Ag₃CoF₆ [P2₁/c] / r2SCAN+U and HSE06 / centre of the most intense infrared absorption band 435 cm⁻¹ / integrated IR intensity (strongest peak) 439 km/mol / IR intensity summed over all modes 2519 km/mol / highest polar LO phonon frequency 552 cm⁻¹
SrLa4Al4TiO15 [Cmmm] / DFT-r2SCAN / centre of the most intense infrared absorption band 398 cm⁻¹ / integrated IR intensity (strongest peak) 3242 km/mol / IR intensity summed over all modes 27069 km/mol / highest polar LO phonon frequency 783 cm⁻¹
HgK₂Se₄Sn [I4̄2m] / r2SCAN+rVV10 and r2SCAN / centre of the most intense infrared absorption band 144 cm⁻¹ / integrated IR intensity (strongest peak) 377 km/mol / IR intensity summed over all modes 1148 km/mol / highest polar LO phonon frequency 253 cm⁻¹
MgS₇Y₄ [Cm] / DFT-r2SCAN / centre of the most intense infrared absorption band 211 cm⁻¹ / integrated IR intensity (strongest peak) 1276 km/mol / IR intensity summed over all modes 7072 km/mol / highest polar LO phonon frequency 363 cm⁻¹
Cs2ZnCl4 [Pnma] / r2SCAN+rVV10 and r2SCAN / centre of the most intense infrared absorption band 296 cm⁻¹ / integrated IR intensity (strongest peak) 120 km/mol / IR intensity summed over all modes 658 km/mol / highest polar LO phonon frequency 314 cm⁻¹
K₃NaO₈W₂ [C2/c] / DFT-r2SCAN / centre of the most intense infrared absorption band 861 cm⁻¹ / integrated IR intensity (strongest peak) 1050 km/mol / IR intensity summed over all modes 4840 km/mol / highest polar LO phonon frequency 951 cm⁻¹
BaSe₂Zn [Pnma] / r2SCAN+rVV10 and r2SCAN / centre of the most intense infrared absorption band 121 cm⁻¹ / integrated IR intensity (strongest peak) 209 km/mol / IR intensity summed over all modes 724 km/mol / highest polar LO phonon frequency 264 cm⁻¹
GaNbO₄ [Pnc2] / DFT-r2SCAN / centre of the most intense infrared absorption band 540 cm⁻¹ / integrated IR intensity (strongest peak) 1130 km/mol / IR intensity summed over all modes 7748 km/mol / highest polar LO phonon frequency 851 cm⁻¹
AgCuF₆Sc [C2/c] / r2SCAN and HSE06 / centre of the most intense infrared absorption band 402 cm⁻¹ / integrated IR intensity (strongest peak) 540 km/mol / IR intensity summed over all modes 2499 km/mol / highest polar LO phonon frequency 599 cm⁻¹
SrIn2Se2S2 [Cccm] / r2SCAN+rVV10 and r2SCAN / centre of the most intense infrared absorption band 176 cm⁻¹ / integrated IR intensity (strongest peak) 410 km/mol / IR intensity summed over all modes 1849 km/mol / highest polar LO phonon frequency 332 cm⁻¹
Ag₂In₂S₃Te [C2] / r2SCAN+rVV10 and r2SCAN / centre of the most intense infrared absorption band 272 cm⁻¹ / integrated IR intensity (strongest peak) 364 km/mol / IR intensity summed over all modes 2009 km/mol / highest polar LO phonon frequency 336 cm⁻¹
LiLa2HO3 [Immm] / DFT-r2SCAN / centre of the most intense infrared absorption band 180 cm⁻¹ / integrated IR intensity (strongest peak) 1345 km/mol / IR intensity summed over all modes 7983 km/mol / highest polar LO phonon frequency 1365 cm⁻¹
C₁₃H₁₄Cl₂CoN₂ [Imm2] / r2SCAN+rVV10 and HSE06 / centre of the most intense infrared absorption band 1048 cm⁻¹ / integrated IR intensity (strongest peak) 979 km/mol / IR intensity summed over all modes 3594 km/mol / highest polar LO phonon frequency 3451 cm⁻¹
Ba₂C₃Cs₂O₉ [I2₁3] / DFT-r2SCAN / centre of the most intense infrared absorption band 1400 cm⁻¹ / integrated IR intensity (strongest peak) 4813 km/mol / IR intensity summed over all modes 9818 km/mol / highest polar LO phonon frequency 1484 cm⁻¹
CaInMo2O8 [I-4] / r2SCAN+U and HSE06 / centre of the most intense infrared absorption band 683 cm⁻¹ / integrated IR intensity (strongest peak) 3678 km/mol / IR intensity summed over all modes 11400 km/mol / highest polar LO phonon frequency 864 cm⁻¹
Ca₂O₈Zr₃ [C2/m] / DFT-r2SCAN / centre of the most intense infrared absorption band 256 cm⁻¹ / integrated IR intensity (strongest peak) 2424 km/mol / IR intensity summed over all modes 12680 km/mol / highest polar LO phonon frequency 687 cm⁻¹
Sr3SnS4 [Pmm2] / r2SCAN+rVV10 and r2SCAN / centre of the most intense infrared absorption band 89 cm⁻¹ / integrated IR intensity (strongest peak) 798 km/mol / IR intensity summed over all modes 3765 km/mol / highest polar LO phonon frequency 286 cm⁻¹
Mn₂S₄Sn [Cmmm] / r2SCAN and PBEsol+U / centre of the most intense infrared absorption band 178 cm⁻¹ / integrated IR intensity (strongest peak) 1139 km/mol / IR intensity summed over all modes 3036 km/mol / highest polar LO phonon frequency 329 cm⁻¹
AgP₂ScSe₆ [P3̄1c] / r2SCAN+rVV10 and r2SCAN / centre of the most intense infrared absorption band 435 cm⁻¹ / integrated IR intensity (strongest peak) 1006 km/mol / IR intensity summed over all modes 2291 km/mol / highest polar LO phonon frequency 453 cm⁻¹
O₆Sc₂VZn [P1] / r2SCAN+U and HSE06 / centre of the most intense infrared absorption band 334 cm⁻¹ / integrated IR intensity (strongest peak) 1383 km/mol / IR intensity summed over all modes 11602 km/mol / highest polar LO phonon frequency 821 cm⁻¹
CdI2-type S₂Si [P3̄m1] / r2SCAN+rVV10 and r2SCAN / centre of the most intense infrared absorption band 353 cm⁻¹ / integrated IR intensity (strongest peak) 1787 km/mol / IR intensity summed over all modes 1878 km/mol / highest polar LO phonon frequency 592 cm⁻¹
CdNa₂O₈S₂ [C2/c] / DFT-r2SCAN / centre of the most intense infrared absorption band 1103 cm⁻¹ / integrated IR intensity (strongest peak) 1718 km/mol / IR intensity summed over all modes 6543 km/mol / highest polar LO phonon frequency 1215 cm⁻¹
INbO₂ [Pnma] / r2SCAN+rVV10 and r2SCAN / centre of the most intense infrared absorption band 627 cm⁻¹ / integrated IR intensity (strongest peak) 2706 km/mol / IR intensity summed over all modes 5527 km/mol / highest polar LO phonon frequency 849 cm⁻¹
Mg₂STe [P3m1] / r2SCAN+rVV10 and r2SCAN / centre of the most intense infrared absorption band 280 cm⁻¹ / integrated IR intensity (strongest peak) 767 km/mol / IR intensity summed over all modes 1362 km/mol / highest polar LO phonon frequency 393 cm⁻¹